Simulation summary

* ScInO3 (R-3), (0001) surface, 14.3 Å film: HSEsol valence band maximum below the vacuum level 7.23 eV
* CsI, (110)-oriented slab, about 11 Å thick: AM05 valence band maximum below the vacuum level 4.80 eV
* ZrO2 (Pca21), (100) surface, 13.1 Å film: PBEsol (remark: doubtful: the cells may differ in a second way, such as a distortion that only some of them made, so their differences needn't come from the stated change) valence band maximum below the vacuum level 7.29 eV
* hexagonal ordered GaSe<sub>0.5</sub>S<sub>0.5</sub> (P6<sub>3</sub>mc), 2D slab, 1 layer: HSE06@PBE (remark: doubtful) valence band maximum below the vacuum level 6.71 eV
* (11-20)-oriented trigonal ordered Ga<sub>0.75</sub>Al<sub>0.25</sub>As surface (P3m1), 4.0 Å film: HSE06@PBE valence band maximum below the vacuum level 5.98 eV
* (010)-oriented orthorhombic ordered Sn<sub>0.5</sub>Ge<sub>0.5</sub>N surface (Ima2), 3.9 Å film: PBE valence band maximum below the vacuum level 4.96 eV
* (11-20)-oriented ferroelectric LiNbO<sub>3</sub> surface (R3c), 10.3 Å film: PBE valence band maximum below the vacuum level 6.81 eV
* (11-20)-oriented trigonal GeSi<sub>2</sub> surface (P3m1), 3.9 Å film, hydrogen-capped: PBE valence band maximum below the vacuum level 4.86 eV
* (11-20)-oriented wurtzite MgO surface, 5.0 Å film: revPBE+D3(BJ) valence band maximum below the vacuum level 5.02 eV; vs experimental value: MgO (Fm-3m): ionisation energy = 9.1 eV (UPS)
* (110)-oriented cubic BAs surface, 11.8 Å film: r²SCAN valence band maximum below the vacuum level 5.31 eV
* Ca4P2O (I4/mmm), (100) surface, 4.5 Å film: PBEsol0 valence band maximum below the vacuum level 3.77 eV
* (11-20)-oriented rhombohedral ordered In<sub>0.5</sub>Al<sub>0.5</sub>Sb surface (R3m), 9.0 Å film: PW91 valence band maximum below the vacuum level 4.79 eV